RPBE//rev-vdW-DF2 gives N2H4(ads) on Rh(211) (remark: the same calculation in rev-vdW-DF2 missed its lab check on binding energies) a harmonic free energy of adsorption at 10 Pa (200 °C) of 0.34 eV, a harmonic free energy of adsorption at 10 Pa (300 °C) of 0.59 eV and a harmonic free energy of adsorption at 10 Pa (400 °C) of 0.84 eV.

PBEsol ΔSCF on r2SCAN+rVV10 geometries predicts that a Cl atom (bonded to Si; Cl-Si 2.20 Å; one of 2 alike) of intact adsorbed Si2Cl6 on amorphous Si3N4 with NH2 and NH surface densities of 4.3 and 4.3 nm⁻², respectively (adsorption density 0.86 nm⁻²) (remark: not checked against measurements; one small patch, and a learned potential made the glass; the surface is metastable, as it has a lower form) has a core-level Cl 2p3/2 binding-energy shift (relative to Cl bonded to Si in gaseous Si2Cl6) of -3.81 eV.

HSE06+D3(BJ)//r2SCAN+rVV10 gives a 2-atom W cluster on monolayer MoTe2 (unreacted with the surface) (remark: the same calculation in r2SCAN+rVV10 missed its lab check; rests on an intact structure that is metastable against reacting with the surface) an energy of the heaped or upright form less the flat-lying form of 0.15 eV.

r2SCAN+rVV10 predicts that Ti-doped polar orthorhombic HfO2 (Pca2₁) with Ti on 12.5% of cation sites ((001) thin film under 0% epitaxial strain, equal biaxial, one Hf28Ti4O64 SQS supercell, single-domain, Cartesian 1 along the longest lattice vector of the polar cell, 3 along +P with fluorite as the zero of polarization) (remark: not checked against measurements) has an elastic constant C11 of 332 GPa, an elastic constant C22 of 401 GPa, an elastic constant C33 of 390 GPa, an elastic constant C23 of 119 GPa, an elastic constant C13 of 80 GPa and an elastic constant C12 of 120 GPa.

TASK on r2SCAN geometries predicts that InGaZnO4:Ti (R3m, 11.1% substitution on the In site, [Ti] = 1.4×10²¹ cm⁻³) (layered Ga/Zn ordering, periodically repeated neutral impurities, r2SCAN lattice of the pure host crystal, spin-orbit coupling not included) (remark: the same calculation in HSE06 missed its lab check; dopant states pin the Fermi level, so the carrier count is an estimate) has a calculated change in the band gap on doping (between the host-like band edges) of 0.093 eV.

HISS predicts that the point defect Pt_Si in diamond cubic Si (space group Fd-3m) (M_tot = 0 μ_B at q = 0, M_tot = 1 μ_B at q = -1) (remark: the spin is unsure; such values missed their lab check) has a relaxation energy (charge 0, from the geometry of charge -1) of 0.15 eV, a Huang Rhys factor (charge 0, from the geometry of charge -1) of 7.5, an effective phonon energy (charge 0, along the 0/-1 configuration coordinate) of 20 meV, a relaxation energy (charge -1, from the geometry of charge 0) of 0.16 eV, a Huang Rhys factor (charge -1, from the geometry of charge 0) of 11 and an effective phonon energy (charge -1, along the 0/-1 configuration coordinate) of 15 meV.

ωB97M-V//ωB97X-D3(BJ) predicts that gaseous TeCl (name: tellurium monochloride) has a Te 5p share of the extra electron's orbital in the relaxed anion of 92 %, a Cl 3p share of the extra electron's orbital in the relaxed anion of 7 % and a root-mean-square radius of the extra electron's orbital in the relaxed anion of 1.8 Å.

HSE06 + Boltzmann transport with a constant mean free path gives α-Ti (r²SCAN geometry) (remark: the same calculation in r2SCAN missed its lab check; the lattice has imaginary phonons at 295 K in one or more functionals) an ordinary weak-field Hall coefficient at 295 K (negative if electron-like) (field along a) of -2.09 ×10⁻¹⁰ m³/C, an ordinary weak-field Hall coefficient at 295 K (negative if electron-like) (field along c) of -0.194 ×10⁻¹⁰ m³/C and an ordinary weak-field Hall coefficient at 295 K (negative if electron-like) (averaged over directions) of -1.46 ×10⁻¹⁰ m³/C.

rev-vdW-DF2 gives (CH3)3CN on Si-terminated t-WSi2(112) (supercell area of 1.66 nm²) a work function (0.6 per nm²) of 4.21 eV, a mean Bader charge per adsorbate (0.6 per nm²) of -1.42 e, a work function (1.2 per nm²) of 3.90 eV, a mean Bader charge per adsorbate (1.2 per nm²) of -1.44 e, a work function (1.8 per nm²) of 3.61 eV and a mean Bader charge per adsorbate (1.8 per nm²) of -1.45 e.

optB88-vdW//r2SCAN+rVV10 gives tris(cyclopentadienyl)lanthanum adsorbed on amorphous SiO2 with 4.1×10¹⁴ OH/cm² (surface cell area 1.45 nm²) (remark: not checked against measurements; one patch of a glass that a learned potential made; the slab has a lower form) a molecular adsorption energy (negative if bound) of -1.75 eV.

r2SCAN gives Sb on Al's site in α-Al2O3 (space group R-3c) (charge -2) a Bader charge of O (one atom 4.2 Å from the defect's centre) of -1.66 e.

CCSD(T)//ωB97X-D3(BJ) predicts that the gas-phase dissociative ionization e⁻ + YBr2(NH2) → YBr2⁺ + NH2 + 2 e⁻ (remark: not checked against measurements) has a thermochemical threshold energy at 0 K of 10.99 eV.

r2SCAN gives an O atom (bonded to 2 Ga and 1 Zn; 2.58 Å from the defect) at an O vacancy holding one H (charge -1; as H on metal; the missing O was bonded to 2 In and 1 Ga; nearest metals Ga at 1.6 Å, In at 2.1 Å, In at 2.7 Å, Ga at 3.5 Å and Ga at 3.6 Å) in InGaZnO4 quenched into the amorphous state at 270 K ps⁻¹ (remark: not checked against measurements; a learned potential made the glass; it may ionize in a larger cell; metals trap two of the electrons, and in HSE06 such forms are almost never as stable as charge +1; without the cell's charged background, about 0.2 eV higher per unit of positive charge; with the core hole its sign may differ) an initial-state O 1s binding-energy shift (relative to its element's mean in the defect-free film) of -0.19 eV and an initial-state O 1s binding-energy shift (relative to the same atom without the defect) of -0.31 eV.

TASK on r2SCAN geometries predicts that 3C-SiC:Al (F-43m, 1.56% of C sites, [Al] = 7.6×10²⁰ cm⁻³) (periodically doped with neutral impurities, r2SCAN cell parameters from before doping, excluding SOC) (remark: not checked against measurements) has a band velocity relative to the undoped band's (corrected for the array's band folding, valence band, at the level that one hole per dopant would reach) of 0.85, a spectral weight kept by the unfolded band (valence band, at the level that one hole per dopant would reach) of 80 %, a share of the band on Al (valence band, at the level that one hole per dopant would reach) of 0.5 % and a share of the band on the replaced atom before doping (valence band, at the level that one hole per dopant would reach) of 1.1 %.

B2GP-PLYP-D3(BJ)//ωB97X-D3(BJ) predicts that the gas-phase dissociative electron attachment e⁻ + Hf(NEt2)3 → Hf(NEt2)2 + NEt2⁻ (remark: not checked against measurements) has a thermochemical threshold energy at 0 K of 3.30 eV.

transition-state theory on rev-vdW-DF2//r2SCAN+rVV10 gives the reaction Mo(PhEt)2 → C16H19Mo* + H* (by C-H scission; Mo(PhEt)2 = bis(ethylbenzene)molybdenum) at a full inhibitor layer of acetylacetone (enol) (bound by Hacac → C5H7O2* + ½ H2; 2.7 per nm²), less one molecule per cell, on bare (110) face of tungsten (surface cell area 1.48 nm², p = 10 Pa) (remark: not checked against measurements; assumes that the H is carried off; with estimated vibrations) a log10 of the net rate per site in s⁻¹, ignoring competing reactions (150 °C) of 4.2, a log10 of the net rate per site in s⁻¹, ignoring competing reactions (250 °C) of 4.1 and a log10 of the net rate per site in s⁻¹, ignoring competing reactions (350 °C) of 4.0.

r2SCAN gives an O atom (bonded to 2 In and 1 Ga; 3.80 Å from the defect) at interstitial H (charge -1; as H on metal; nearest metals Ga at 1.5 Å, Ga at 2.5 Å, In at 2.6 Å, In at 3.0 Å and In at 3.1 Å) in non-crystalline In–Ga–Zn oxide with [In]:[Ga]:[Zn] = 2:2:1 (remark: such values missed their lab check; a learned potential made the glass; usually not the lowest form at this charge; includes a lasting rearrangement of the glass) a quadrupole coupling C_Q of ¹⁷O of 4.82 MHz and a field-gradient asymmetry η of 0.59.

LDA predicts that gallium-doped zinc blende Al0.83Sc0.17N, 8.33 at.% on the cation sublattice (cell and ions relaxed to zero stress, single Al36Sc8Ga4N48 SQS cell) (remark: the same calculation in HSE06 missed its lab check) has a calculated band gap (counting any defect levels) of 3.06 eV.

ωB97M-V//PBE0-D3(BJ) predicts that the gas-phase reaction Zn(C5Me5)2 → Zn(C5Me5) + C5Me5 (remark: not checked against measurements) has a bond dissociation enthalpy at 298 K of 232.0 kJ/mol, a Gibbs energy of reaction at 298 K and 1 bar of 173 kJ/mol, a Gibbs energy of reaction at 500 K and 1 bar of 130 kJ/mol and a Gibbs energy of reaction at 700 K and 1 bar of 87 kJ/mol.

scalar-relativistic r2SCAN predicts that a two-atom system of uncharged Be and Te in free space (spin treatment: unrestricted, state: lowest found) has an expectation value of S² (1.5 Å apart) of 0.00, an expectation value of S² (1.6 Å apart) of 0.00, an expectation value of S² (1.8 Å apart) of 0.00 and an expectation value of S² (2 Å apart) of 0.00.

optB88-vdW//rev-vdW-DF2 gives AlH(CH3)2Br adsorbed on Al-terminated Al3Ti(110) (remark: the same calculation in rev-vdW-DF2 missed its lab check; some starts fell apart, so it may be short-lived) a formation energy (against Al(s), HBr(g), CH4(g) and H2(g)) of -1.47 eV.

r2SCAN+rVV10 on rev-vdW-DF2 geometries gives an ordered monolayer of the alcohol C4H10O (R-OH → RO* + ½ H2, R = butyl) on Co(0001) (clean surface) (coverage 5.44 molecules nm⁻², 2 per surface cell) (remark: this kind of calculation missed its lab check; such changes were mostly too negative) a change in work function on coating of -2.08 eV.

r2SCAN predicts that a Zn atom (bonded to 4 O; 3.91 Å from the defect) at interstitial H (charge -1; as a hydroxyl; nearest metals Ga at 2.4 Å, Zn at 2.6 Å, Zn at 2.8 Å, In at 2.9 Å and Ga at 3.0 Å) in non-crystalline In–Ga–Zn oxide with [In]:[Ga]:[Zn] = 4:2:3 (remark: not checked against measurements; a learned potential made the glass; metals trap two of the electrons, and in HSE06 such forms are almost never as stable as charge +1; without the cell's charged background, about 0.2 eV higher per unit of positive charge; with the core hole its sign may differ) has an initial-state Zn 1s binding-energy shift (relative to its element's mean in the defect-free film) of -0.46 eV and an initial-state Zn 1s binding-energy shift (relative to the same atom without the defect) of -0.26 eV.

LC-ωPBE-D3(BJ)/SMD//B3LYP-D4 predicts that the attack of F⁻(aq) that cleaves the Ti–O linkage in Ti(OH)3–OSi(OH)3 (a molecular model of titanium silicate) (1 M etchant, 3 more waters treated explicitly, bond from the metal to the incoming group forms first) (remark: this method missed its lab check; includes the metal's uptake of water; the metal may hold too few waters; forms with a further bridge, which can be much lower, were left out) has a Gibbs energy of the reactant complex relative to the separated reactants (25 °C) of 2.6 kJ/mol, a Gibbs energy of the first transition state relative to the separated reactants (Ti-F forms, 25 °C) of 19.5 kJ/mol, a Gibbs energy of the first intermediate relative to the separated reactants (with the bond whole and a new group other than water on the metal, 25 °C) of -22.5 kJ/mol, a Gibbs energy of the second transition state relative to the separated reactants (2 H transfers, 25 °C) of 22.1 kJ/mol, a Gibbs energy of the second intermediate relative to the separated reactants (with the bond whole and a new group other than water on the metal, 25 °C) of 7.5 kJ/mol and a Gibbs energy of the third transition state relative to the separated reactants (Ti-O breaks, 25 °C) of 14.1 kJ/mol.